MgPd₂Cu (P4/mmm), Cu_Pd×, relative to the pure elements, supercell of 32 atoms / HSE06 (remark: doubtful: it includes the strain energy of another functional's geometry) / defect formation energy 1.02 eV